According to HSE03, Ba2As (I4/mmm) (-1.5% biaxial strain in the (100) plane) has a lowest optical phonon at the zone centre (negative if imaginary) of -32.07 cm⁻¹.